With LDA, we obtain for the Co-doped Σ7 (321)[-111] symmetric tilt grain boundary of bcc W (solute in place of W, solute density per area 5.32 nm⁻²) (remark: the solute changed the boundary's structure; the functionals differ on the solute's moment) a Co solute magnetic moment of 0.00 μB.

With BEEF-vdW on rescaled rev-vdW-DF2 geometries, we obtain for Sb in place of one Al atom in the top plane of the Al-terminated Al3Ti(110) surface (remark: the same calculation in rev-vdW-DF2 missed its lab check on pure metals) an E_form(Sb_Al) with respect to SbH3(g) − 3/2 H2(g) and solid Al of -2.04 eV and an energy of segregation from the corresponding site 5.4 Å deep to this site (negative if favorable) of -1.14 eV.

Calculations on a wurtzite-phase GaN (0001) layer between two grounded Ti-terminated TiN (111) contacts (MFM stack with abrupt interfaces, single-domain FE of 8 cation layers, rock-salt-phase TiN strained to the FE lattice) with HSE06 band edges on the r2SCAN+rVV10 line-up (remark: this method missed its lab check; the electrode is strained by up to 6.6%; carriers spilled into the film in r2SCAN+rVV10, so barriers and fields reflect a pinned band edge, not the interface; in GaN, electron barriers came out too high and hole barriers too low) yield a φBn at the interface where P points from the electrode into the film of 0.34 eV, an electron Schottky barrier height with polarization pointing toward the interface of 1.14 eV, a Schottky barrier for holes ΦBp (P away from the contact) of 2.90 eV and a hole barrier Φh at the interface with positive bound polarization charge of 2.11 eV.

Calculations on an In atom (neighbours O at 2.06, 2.18, 2.25 and 2.32 Å; H at 1.72 Å; nearest metal Zn at 3.11 Å; 1.72 Å from the defect) at interstitial H (charge -1; as H on metal; nearest metals In at 1.7 Å, Zn at 3.2 Å, Ga at 3.4 Å, Ga at 3.7 Å and Zn at 3.8 Å) in InGaZnO4 (amorphous, low density, 4.75 g/cm³) with r2SCAN ΔSCF (remark: not checked against measurements; a learned potential made the glass; usually not the lowest form at this charge; without the cell's charged background, about 0.2 eV higher per unit of positive charge) yield an In 3d binding energy relative to the average for indium in the defect-free film of -0.45 eV.